DFT results

| Compound | Case | Method | Remark | Result |
|---|---|---|---|---|
| dried amorphous SiO2, with strained, exposed Si and 1.4 free OH per nm² | surface O atom (bonded to H and Si; donating an H bond to O; 0.8 Å below the adsorbate-free surface's top heavy atom) beside reacted tBuCOOH (split into C5H9O2 (on Si) and H (on O)), coverage 0.69 per nm² | r²SCAN on r²SCAN+rVV10 geometries | one small patch, and a learned potential made the glass; the surface is metastable, as it has a lower form; other products may be lower | Bader charge of O (ground state) -1.49 e; Bader charge of O (with the core hole, counting its charge) -0.87 e |
| amorphous Al2O3 with 7.2 F per nm² | surface O atom (bonded to 2 Al, and to Hf of the adsorbate; 1.7 Å below the adsorbate-free surface's top heavy atom) beside reacted HfCl4 (split into Cl3Hf (on F and O) and Cl (on Al)), coverage 0.90 per nm² | r²SCAN on r²SCAN+rVV10 geometries | one small patch, and a learned potential made the glass; the surface is metastable, as it has a lower form; other products may be lower | Bader charge of O (ground state) -1.57 e; Bader charge of O (with the core hole, counting its charge) -0.89 e |
| bare monoclinic HfO2(001) | surface O atom (bonded to Hf, and to O of the adsorbate; 0.7 Å above the adsorbate-free surface's top heavy atom) beside reacted O3 (split into O2 (on Hf) and O (on Hf and O)), coverage 0.95 per nm² | r²SCAN on r²SCAN+rVV10 geometries | the surface is metastable, as it has a lower form; other products may be lower; less sure, as electrons probably drifted into a level that the hole pulls down | Bader charge of O (with the core hole, counting its charge) -0.23 e |